Formula	Symmetry	Theory	Result	experiment
cubic Rb2NpNbO6	Fm-3m, #225	DFT (r2SCAN)	Np spin moment magnitude (with SOC) 1.70 Bohr magnetons	-
tetragonal Sc3InAl2	P4/mmm, #123	DFT (r2SCAN)	absolute value of the nuclear quadrupole coupling constant of aluminum 8.57 MHz; highest ν_NQR(Al) 2.57 MHz	-
tetragonal Y2ScGaO	P4/mmm, #123	DFT (r2SCAN)	shear elastic modulus 56.2 GPa; Young modulus 141 GPa; transverse contraction ratio 0.25; density 5.32 g/cc; bulk modulus 95.0 GPa; universal elastic anisotropy index 0.26	-
monoclinic RaSr2Mn2Si4O14	C2, #5	r2SCAN+U	net spin moment 0.35 μB/atom	-
RbTlIn2I6	R3	r2SCAN+rVV10	computed minimum direct band gap with spin-orbit coupling 1.02 eV	-
Ti4Ru3Rh	Pmmm	DFT (r2SCAN)	single-crystal elastic constant C11 394 GPa; single-crystal elastic constant C12 138 GPa; single-crystal elastic constant C13 135 GPa; single-crystal elastic constant C22 357 GPa; single-crystal elastic constant C23 182 GPa; single-crystal elastic constant C33 358 GPa	-
orthorhombic Pt2Cu5Zn	Pbam, #55	DFT (r2SCAN)	reflectivity at 450 nm 59 %; reflectivity at 550 nm 63 %; reflectivity at 633 nm 68 %; reflectivity at 650 nm 69 %	-
orthorhombic Y3InO6	Cmc2_1, #36	DFT (r2SCAN)	⟨V_Bader⟩(Y) 12.4 Å³; ⟨V_Bader⟩(In) 14.5 Å³; ⟨V_Bader⟩(O) 14.3 Å³	-
orthorhombic CoIr	Pnma, #62	DFT (r2SCAN)	Co spin moment magnitude (with SOC) 1.90 Bohr magnetons; Ir spin moment magnitude (with SOC) 0.29 Bohr magnetons; total spin mag. moment incl. SO coupling 2.05 μB per formula unit	-
tetragonal BiSc4Te3	I4/mmm, #139	r2SCAN+rVV10	electric field gradient (EFG) Vzz at bismuth nuclei 0.23 ×10²¹ V/m²; quadrupole asymmetry parameter for bismuth 0.00; absolute value of the nuclear quadrupole coupling constant of bismuth 2.34 MHz; highest ν_NQR(Bi) 0.391 MHz	-
orthorhombic Ti4Mn2Si5	Ibam, #72	DFT (r2SCAN)	electric field gradient (EFG) Vzz at manganese nuclei -5.04 ×10²¹ V/m²; quadrupole asymmetry parameter for manganese 0.79; absolute value of the nuclear quadrupole coupling constant of manganese 40.2 MHz; highest ν_NQR(Mn) 11.0 MHz	-
monoclinic Cu2CdSnTe3S	Cm, #8	r2SCAN+rVV10	S 3p-band center vs. VBM (occupied states) -4.23 eV	-
Ag2NiCrF7 weberite	-	r2SCAN+U	compression modulus 88 GPa	-
trigonal NaIrTl2H6	P-3m1, #164	hybrid DFT (HSE06)	computed min. direct gap 3.17 eV; computed energy gap including spin-orbit interaction 2.78 eV; computed minimum direct band gap with spin-orbit coupling 3.11 eV	-
orthorhombic Sr3Rh3Cu8	Immm, #71	DFT (r2SCAN)	plasma frequency ωp 2.40 eV; Fermi velocity vF (rms) 2.79 ×10⁵ m/s; ρ0λ product 27.7 ×10⁻¹⁶ Ω m²; plasma frequency along the direction where it is lowest 1.97 eV; ωp,max 2.80 eV; ρλ along the most favorable axis 19.7 ×10⁻¹⁶ Ω m²	-
monoclinic BiSb3Te3S3	Cm, #8	r2SCAN+rVV10	dNN(Sb–S) 2.55 Å; dNN(Bi–S) 2.83 Å; dNN(Sb–Te) 2.88 Å	-
monoclinic RbAgLaBr5	C2/c, #15	r2SCAN+rVV10	average Rb Bader charge 0.86 e; average Ag Bader charge 0.50 e; average La Bader charge 2.02 e; average Br Bader charge -0.68 e	-
trigonal RbLuMo2O8	P-3m1, #164	DFT (r2SCAN)	dNN(Mo–O) 1.72 Å; dNN(Lu–O) 2.19 Å; dNN(Rb–O) 3.03 Å	-
monoclinic PtRu2(NH3)10Cl10	C2/m, #12	r2SCAN+rVV10	Ru spin moment magnitude (with SOC) 0.66 Bohr magnetons; total spin mag. moment incl. SO coupling 1.98 μB per formula unit	-
orthorhombic VNiB3	Cmcm, #63	DFT (r2SCAN)	net spin moment 0.00 μB/atom	-
orthorhombic Ni6RhZn	Fmmm, #69	DFT (r2SCAN)	magnetization 0.59 T; spin polarisation at the Fermi level -63 %	-
orthorhombic U2CoC2H	Immm, #71	DFT (r2SCAN)	mean ε2 over 800–2500 nm (interband only, no Drude term) 27	-
tetragonal AgCu2SnTe4	I-42m, #121	r2SCAN+rVV10	computed bandgap 0.00 eV	-
tetragonal Mg4CoZn	I4/mcm, #140	DFT (r2SCAN)	3d orbital population per Co atom (occupied states) 8.2; occupied Co 3d band center relative to the Fermi level -1.86 eV; 3d orbital population per Zn atom (occupied states) 10; occupied Zn 3d band center relative to the Fermi level -7.57 eV	-
monoclinic NbON	C2/m, #12	DFT (r2SCAN)	single-crystal elastic constant C46 -3.8 GPa	-
trigonal KBaVF6	P3m1, #156	r2SCAN+U	effective density of states for holes at T = 300 K 1.4e+21 per cm³; valence-band separation Ev1 − Ev2 within the VBM spin channel 0.02 eV	-
triclinic C14H10BrMnN2O3S	P-1, #2	DFT (r2SCAN)	r²SCAN bandgap excluding SOC 2.26 eV	-
Ca2CrRhO6	P21/c	r2SCAN+U	dNN(Cr–O) 1.93 Å; dNN(Rh–O) 1.97 Å; dNN(Ca–O) 2.29 Å	-
hexagonal La3Ni2PdSn3	P-62m, #189	DFT (r2SCAN)	single-crystal elastic constant C11 130 GPa; single-crystal elastic constant C12 42.7 GPa; single-crystal elastic constant C13 73.0 GPa; single-crystal elastic constant C33 136 GPa; single-crystal elastic constant C44 50.7 GPa	-
CaIrO3-type Al2O3	Cmcm	DFT (r2SCAN)	ΔE_hull 294 meV/atom; E_coh per atom 6.16 eV/atom; density 4.14 g/cc	Al2O3 (phase not stated): cohesive energy = 734.05 kcal/mol (enthalpy of atomisation at 298.15 K), density = 4 g/cm³ (300 K)
cubic V4SbS8	F-43m, #216	DFT (r2SCAN)	net spin moment 0.58 μB/atom	-
hexagonal Pd2Sn3	P6_3/mmc, #194	DFT (r2SCAN)	formation energy from the elements -0.40 eV/atom	-